{"compound": "Na2Pt(SeO3)2", "space_group": "No. 12", "method": "DFT-r2SCAN", "Bader partial charge averaged over Na sites [e]": 0.89, "Bader partial charge averaged over Pt sites [e]": 0.93, "Bader partial charge averaged over Se sites [e]": 2.00, "Bader partial charge averaged over O sites [e]": -1.12}
{"compound": "Zr4Co2In3Sn2", "space_group": "No. 10", "method": "DFT-r2SCAN", "shortest Co–Co bond length [Å]": 2.61, "Zr–Co nearest-neighbor distance [Å]": 2.66, "Co–Sn nearest-neighbor distance [Å]": 2.68, "Co–In nearest-neighbor distance [Å]": 2.87, "In–Sn nearest-neighbor distance [Å]": 2.97}
{"compound": "SrRhGa3", "space_group": "No. 194", "method": "DFT-r2SCAN", "Sr 4d partial density of states at the Fermi level per eV per Sr atom": 0.41, "Rh 4d partial density of states at the Fermi level per eV per Rh atom": 0.53, "Ga 4s partial density of states at the Fermi level per eV per Ga atom": 0.059, "Ga 4p partial density of states at the Fermi level per eV per Ga atom": 0.55}
{"compound": "Fe5RhPt4", "space_group": "Pmmm", "method": "DFT-r2SCAN", "G [GPa]": 97.7, "Young's modulus [GPa]": 255, "Poisson's ratio (μ)": 0.30, "mass density [g cm⁻³]": 14, "bulk modulus under hydrostatic loading [GPa]": 216, "universal anisotropic index": 0.74}
{"compound": "LaPtGa2", "space_group": "Cmcm", "method": "DFT-r2SCAN", "electron occupation of the 4s subshell per gallium atom": 1.1, "gallium 4s band centre (filled states only, Fermi level at zero) [eV]": -6.29, "electron occupation of the 4p subshell per gallium atom": 2.1, "gallium 4p band centre (filled states only, Fermi level at zero) [eV]": -2.73}
{"compound": "BaZr2S4", "space_group": "No. 63", "method": "DFT-r2SCAN", "volume-normalised absorption cross-section of a small spherical particle in water over 400–700 nm [μm²/μm³]": 12, "volume-normalised absorption cross-section of a small spherical particle in water over 700–1350 nm [μm²/μm³]": 11}
{"compound": "Y2Rh3Ge", "space_group": "No. 194", "method": "DFT-r2SCAN", "E_form [eV per atom]": -0.90}
{"compound": "La6Co2In", "space_group": "No. 71", "method": "DFT-r2SCAN", "DOS at the Fermi level [per eV per atom]": 1.03}
{"compound": "Bi2MnTiO6", "space_group": "R3", "method": "r²SCAN+U", "formation energy relative to the convex hull [meV/atom]": 22, "mass density [g cm⁻³]": 7.77, "formation energy per atom including spin-orbit coupling [eV per atom]": -1.993}
{"compound": "Na2CeScCl8", "space_group": "No. 10", "method": "r²SCAN+U", "effective mass of electrons [m0]": 8.70}
{"compound": "Tl2Pb2IrO6", "space_group": "No. 2", "method": "DFT-r2SCAN", "total magnetic moment per atom [μB per atom]": 0.00}
{"compound": "SrO3", "space_group": "No. 41", "method": "DFT-r2SCAN", "energy separation between the two highest valence bands [eV]": 0.42}
{"compound": "GdBiF6", "space_group": "No. 38", "method": "DFT-r2SCAN", "electron DOS effective mass [m0]": 26, "CB effective density of states at 300 K [cm⁻³]": 3.4e+21, "gap to the next-higher conduction band in the same spin channel [eV]": 0.00, "separation between the spin-up and spin-down conduction band minima [eV]": 0.09, "hole mass [m0]": 2.4, "density-of-states mass m_d* for holes [m0]": 4.2}
{"compound": "TiV2Rh", "space_group": "No. 216", "method": "DFT-r2SCAN", "imaginary part of the interband dielectric function at 3 eV": 19, "imaginary part of the interband dielectric function at 5 eV": 10}
{"compound": "C13H14O3S", "space_group": "No. 2", "method": "DFT-HSE06", "computed smallest valence-to-conduction band separation at the same k-point [eV]": 4.45, "computed band gap with SOC [eV]": 4.41}
{"compound": "YAu2Zn3", "space_group": "No. 12", "method": "DFT-r2SCAN", "DOS at the Fermi level [per eV per atom]": 0.37}